Simulation summary

r²SCAN predicts that Pt2ZrAl [Fm-3m, no. 225] has a formation energy per atom of -1.07 eV per atom.
GGA-PBE predicts that Ba3SnN [P4/mmm, no. 123] has a formation energy per atom of -0.52 eV per atom.
r²SCAN gives Cu2Ni3O5 [C2/m, no. 12] a formation energy per atom of -0.98 eV per atom.
r²SCAN gives lithium nickel dioxide (LiNiO2) [Cc, no. 9] a current spin polarization along the optimal direction of 0.0 %, a maximum altermagnetic spin splitting of 0.00 eV, an average altermagnetic spin splitting of 0.000 eV and an E(lowest non-altermagnetic order) − E(lowest altermagnetic order) of -1.8 meV per magnetic atom.
r²SCAN gives Y3Pt5Al6 [C2/m, no. 12] a calculated E_gap of 0.00 eV.
r2SCAN+U fit to orders, mean field predicts that KPdCrF6 [P4/nmm, no. 129] has a mean-field Curie temperature from energy mapping of 150 K.
r2SCAN linear response, mean field gives vanadium phosphorus triselenide (VPSe3) [R-3, no. 148] a Néel temperature in the mean-field approximation (linear response) of 635 K.
HSE predicts that Na6MgSi8 [Pa-3, no. 205] has a calculated E_gap of 2.29 eV.